DFT results

r²SCAN run on Au4Ag3Pt2 in C2/m finished: unscreened plasma energy of the conduction electrons = 5.77 eV, lowest principal unscreened plasma frequency = 5.41 eV, plasmonic quality factor −ε1/ε2 at 633 nm = 0.58, solar energy absorption of an opaque layer = 32 %, daylight transmission at 10 nm thickness = 29 %, width of the energy range where the principal components of Re ε differ in sign = 0.00 eV
r²SCAN run on Tb2Au2Sn in P4/mbm finished: CIELAB lightness L* = 82, CIELAB a* (+ red, − green) = 0.00, colour coordinate b* = 5, chroma in the CIE L*a*b* colour space = 5
r²SCAN run on AuPtSr5 in P2_1/m (remark: metallic, and in good metals electrons carry most of the heat) finished: B/G = 2.06, vl = 2.59 km s⁻¹, transverse elastic wave velocity vt = 1.41 km s⁻¹, average elastic wave velocity vm = 1.57 km s⁻¹, Debye temperature TD = 138 K, minimum phonon thermal conductivity = 0.26 W/(m K)
r²SCAN run on Sc5Mg2Pd2In in P4/mbm finished: unscreened plasma energy of the conduction electrons = 2.69 eV, lowest principal unscreened plasma frequency = 1.98 eV, first (lowest) plasmon energy = 11.90 eV, plasmonic quality factor −ε1/ε2 at 633 nm = 0.09, solar energy absorption of an opaque layer = 43 %, daylight transmission at 10 nm thickness = 29 %
r2SCAN+rVV10 run on C20H16CoN6O10 in P-1 finished: 2p orbital population per N atom (occupied states) = 3.4, occupied N 2p band center relative to the valence band maximum = -5.55 eV, 1s orbital population per H atom (occupied states) = 0.5, occupied H 1s band center relative to the valence band maximum = -7.57 eV
r2SCAN+SOC run on C17H16O3 in P2_1 finished: spin splitting ΔEVB = 0.00 meV, conduction band spin-splitting energy = 0.00 meV
r²SCAN run on ZnMo4Ta5 in P4/mmm finished: elastic stiffness C11 = 347 GPa, elastic stiffness C12 = 175 GPa, elastic stiffness C13 = 150 GPa, elastic stiffness C33 = 346 GPa, elastic stiffness C44 = 62.9 GPa, elastic stiffness C66 = 70.8 GPa
r²SCAN run on ZnVLa2N in P4/mmm finished: Vzz(N) = -3.85 ×10²¹ V/m², EFG asymmetry parameter η at the N site = 0.00, N quadrupolar coupling constant CQ (absolute value) = 1.90 MHz, maximum nitrogen nuclear quadrupole resonance (NQR) frequency = 1.43 MHz
r²SCAN run on Pd5P in C2/m finished: 4d orbital population per Pd atom (occupied states) = 9.2, occupied Pd 4d band center relative to the Fermi level = -2.83 eV, 3p orbital population per P atom (occupied states) = 3.3, occupied P 3p band center relative to the Fermi level = -5.66 eV
r2SCAN+U run on MgNiCrO9P2 in Pnma finished: calculated bandgap = 0.95 eV
r²SCAN run on CaSr2SiO in P4/mmm finished: volume per atom = 24.0 Å^3/atom
r2SCAN+rVV10 run on AmKBr3 in Cmcm finished: average QTAIM atomic volume of K = 21.7 Å3, average QTAIM atomic volume of Am = 24.2 Å3, average QTAIM atomic volume of Br = 40.8 Å3
r2SCAN+SOC run on ScHfCo in C2/m finished: MAE density = 0.62 MJ/m³, E_MAE = 0.22 meV per magnetic atom
r²SCAN run on ScLi5Cl8 in Cmmm finished: ΔEf = -2.17 eV/atom
r2SCAN+rVV10 run on AuSe2Br6 in P-1 finished: energy offset ΔE to the next same-spin valence band = 1.12 eV
r²SCAN run on Ba3Zn3Al in Cmcm finished: ε″ (interband, 3 eV) = 7.5, ε″ (interband, 5 eV) = 4.0
r²SCAN run on MgPt2 in C2/m finished: ε″ (interband, 3 eV) = 14, ε″ (interband, 5 eV) = 5.6
r2SCAN+rVV10 run on TiZrS4 in C2/m finished: hole effective mass perpendicular to the bc plane = 0.28 m_0, mh* along b = 2.3 m_0, hole eff. mass (c direction) = 2.3 m_0
r²SCAN run on Al4Au3Ca2Si2 in Cmmm finished: volume-normalized absorption cross section of a small nanosphere in water (400–700 nm) = 20 μm²/μm³, volume-normalized absorption cross section of a small nanosphere in water (700–1350 nm) = 7.4 μm²/μm³
HSE06 run on OsSrLi3N3 in R-3 finished: max abs(m) in Os atomic spheres = 0.44 μB
r²SCAN run on lithium hydroxide chloride in Pnma finished: average QTAIM atomic volume of Li = 3.3 Å3, average QTAIM atomic volume of O = 21.4 Å3, average QTAIM atomic volume of H = 2.9 Å3, average QTAIM atomic volume of Cl = 38.6 Å3
r²SCAN run on La2Pd4InGe3 in P-4m2 finished: 4p orbital population per Ge atom (occupied states) = 2.8, occupied Ge 4p band center relative to the Fermi level = -3.02 eV
r²SCAN run on AuCuSr2P2 in P-6m2 finished: B/G = 1.69, vl = 4.50 km s⁻¹, transverse elastic wave velocity vt = 2.59 km s⁻¹, average elastic wave velocity vm = 2.87 km s⁻¹, Debye temperature TD = 305 K, minimum phonon thermal conductivity = 0.69 W/(m K)
r²SCAN run on Al3CuMg3Ge2 in P-62m finished: bulk modulus K = 77 GPa